| Formula | System | Method | Remark | Result |
|---|---|---|---|---|
| clean W(110) | tetrakis(dimethylamido)hafnium adsorbed on a full inhibitor layer of benzotriazole (bound by benzotriazole → C6H5N3*; 2.0 per nm²), lateral cell area: 1.48 nm² | transition-state theory on optB88-vdW//r2SCAN+rVV10 | not checked against measurements; with estimated vibrations | Arrhenius activation energy of molecular desorption (250 °C) 1.14 eV; log10 of the rate constant of molecular desorption in s⁻¹ (150 °C) 5.5; log10 of the rate constant of molecular desorption in s⁻¹ (250 °C) 8.1; log10 of the rate constant of molecular desorption in s⁻¹ (350 °C) 9.9 |
| clean Cu(111) | HfCl4 adsorbed on a full inhibitor layer of (dimethylamino)dimethyl(octyl)silane (bound by SiMe2(nOct)(NMe2) → SiC12H28N* + ½ H2; 1.3 per nm²), less one molecule per cell,, lateral cell area: 1.48 nm² | transition-state theory on r2SCAN+rVV10 | not checked against measurements; with estimated vibrations | Arrhenius activation energy of molecular desorption (250 °C) 1.55 eV; log10 of the prefactor of molecular desorption in s⁻¹ (250 °C) 16.8; log10 of the rate constant of molecular desorption in s⁻¹ (150 °C) -1.7; log10 of the rate constant of molecular desorption in s⁻¹ (250 °C) 1.9; log10 of the rate constant of molecular desorption in s⁻¹ (350 °C) 4.3 |